DFT results

ordered PbGeSe1.5Te1.5 (space group Cm, #8) ([010] axis strained uniaxially by +4.5%) was studied in DFT-LDA, where its mean density of states in a window of roughly ±0.2 eV centred on EF equals 0.504 states/eV per atom, its energy relative to the unstrained structure equals 6.281 meV per atom and its uniaxial normal stress (compression negative) equals 1.499 GPa. Within DFT (PBEsol), BeS2 (space group Cccm, #66) (+4.5% (001) biaxial strain) is found to have a lowest q = 0 optical phonon frequency ν_opt (minus sign if imaginary) of 129.0 cm^-1. Within DFT (PBE), 2H-Ag (-3.6% (0001) biaxial strain) is found to have an out-of-plane strain ε⊥ for the (0001) orientation of 2.936 %. Within HSE06 hybrid DFT, a sheet of InI (in-plane uniaxial ε = -0.5%, ⊥ shortest lattice translation) is found to have a calculated energy band gap of 2.75 eV.